rhombohedral MgSnN2 (space group R-3m, no. 166), constrained to the MgGeN2 lattice | PBEsol | mean distance to the nearest neighbour: 2.114 Å | mean distance from the Sn site to its 6 nearest neighbours: 2.117 Å
tetragonal ScGaAl2N4 (space group P4mm, no. 99), [001] axis strained by +2%, remaining dimensions unchanged | PBEsol | mean distance to the nearest neighbour: 2.040 Å | shortest distance from Sc to its first shell of neighbours: 2.123 Å | longest distance from Sc to its first shell of neighbours: 2.283 Å
rhombohedral NaN3, [11-20] axis strained by +3%, remaining dimensions unchanged | PBEsol | mean distance to the nearest neighbour: 1.515 Å | shortest distance from Na to its first shell of neighbours: 2.510 Å | longest distance from Na to its first shell of neighbours: 2.538 Å
sphalerite (ZnS), shear strain of +6.75% between the [001] and [110] directions | PBEsol | mean distance to the nearest neighbour: 2.301 Å | shortest distance from S to its first shell of neighbours: 2.301 Å | longest distance from S to its first shell of neighbours: 2.338 Å
full-Heusler LiPd2Ge, [001] axis strained by -3%, remaining dimensions unchanged | PBEsol | mean distance to the nearest neighbour: 2.567 Å | shortest distance from Ge to its first shell of neighbours: 2.567 Å | longest distance from Ge to its first shell of neighbours: 2.567 Å
orthorhombic AuCd (space group Pmma, no. 51), constrained to the MgCd lattice | PBEsol | mean distance to the nearest neighbour: 2.992 Å | mean distance from the Au site to its 12 nearest neighbours: 3.073 Å
cubic GaAs, (001) plane strained biaxially by +4.5%, remaining dimensions unchanged | PBEsol | mean distance to the nearest neighbour: 2.527 Å | shortest distance from As to its first shell of neighbours: 2.527 Å | longest distance from As to its first shell of neighbours: 2.527 Å
SrZn2Sb2 (space group P-3m1), on the lattice of CaZn2Sb2 | r2SCAN | mean distance to the nearest neighbour: 2.783 Å | mean distance from the Sr site to its 6 nearest neighbours: 3.256 Å
BP (space group F-43m), on the lattice of BAs | PBEsol | mean distance to the nearest neighbour: 2.069 Å | mean distance from the P site to its 4 nearest neighbours: 2.069 Å
tetragonal LiTiO2 (space group I41/amd, no. 141), constrained to the LiInO2 lattice | PBEsol | mean distance to the nearest neighbour: 2.124 Å | mean distance from the Ti site to its 6 nearest neighbours: 2.155 Å
cubic Cs2TeI6 (space group Fm-3m, no. 225), (001) plane strained biaxially by +2.4%, remaining dimensions unchanged | PBEsol | mean distance to the nearest neighbour: 3.211 Å | shortest distance from Te to its first shell of neighbours: 2.938 Å | longest distance from Te to its first shell of neighbours: 2.943 Å
hexagonal ordered Si0.5Sn0.5 (space group P63mc, no. 186), (0001) plane strained biaxially by +2.25%, remaining dimensions unchanged | r2SCAN | mean distance to the nearest neighbour: 2.635 Å | shortest distance from Si to its first shell of neighbours: 2.635 Å | longest distance from Si to its first shell of neighbours: 2.645 Å
LiAlO2 (space group R-3m), on the lattice of LiRhO2 | PBEsol | mean distance to the nearest neighbour: 2.061 Å | mean distance from the Al site to its 6 nearest neighbours: 2.010 Å
rhombohedral ordered Ta0.4Nb0.6 (space group R-3m, no. 166), constrained to the Ta2Mo3 lattice | PBEsol | mean distance to the nearest neighbour: 2.730 Å | mean distance from the Nb site to its 8 nearest neighbours: 2.748 Å
argutite (GeO2), (001) plane strained biaxially by -3.6%, remaining dimensions unchanged | PBEsol | mean distance to the nearest neighbour: 1.838 Å | shortest distance from Ge to its first shell of neighbours: 1.838 Å | longest distance from Ge to its first shell of neighbours: 1.865 Å
tetragonal NiZn3 (space group P4/mmm, no. 123), constrained to the NiCu3 lattice | PBEsol | mean distance to the nearest neighbour: 2.437 Å | mean distance from the Zn site to its 12 nearest neighbours: 2.518 Å
GaAl2P2Sb (space group I-4m2), on the lattice of GaAl2P2As | PBEsol | mean distance to the nearest neighbour: 2.364 Å | mean distance from the Sb site to its 4 nearest neighbours: 2.535 Å
tetragonal ScB2C2 (space group P4/mbm, no. 127), constrained to the YB2C2 lattice | PBEsol | mean distance to the nearest neighbour: 1.743 Å | mean distance from the Sc site to its 16 nearest neighbours: 2.685 Å
PtGe (space group P63/mmc), on the lattice of PtSn | PBEsol | mean distance to the nearest neighbour: 2.731 Å | mean distance from the Ge site to its 6 nearest neighbours: 2.742 Å
tetragonal ZrTiW2N4 (space group I-4m2, no. 119), constrained to the ZrTiNb2N4 lattice | r2SCAN | mean distance to the nearest neighbour: 2.179 Å | mean distance from the W site to its 6 nearest neighbours: 2.205 Å
wurtzite BN, shear strain of +1.5% between the [11-20] and [0001] directions | PBEsol | mean distance to the nearest neighbour: 1.555 Å | shortest distance from B to its first shell of neighbours: 1.555 Å | longest distance from B to its first shell of neighbours: 1.575 Å
B1 CaSe, [001] axis strained by +3%, remaining dimensions unchanged | PBEsol | mean distance to the nearest neighbour: 2.931 Å | shortest distance from Se to its first shell of neighbours: 2.931 Å | longest distance from Se to its first shell of neighbours: 3.019 Å
ScInN2 (space group R-3m), +5.4% shear strain between [0001] and [1-100] | PBEsol | mean distance to the nearest neighbour: 2.213 Å | shortest distance from In to its first shell of neighbours: 2.240 Å | longest distance from In to its first shell of neighbours: 2.358 Å
cubic NbRuSi (space group F-43m, no. 216), constrained to the VRuSi lattice | PBEsol | mean distance to the nearest neighbour: 2.450 Å | mean distance from the Nb site to its 4 nearest neighbours: 2.450 Å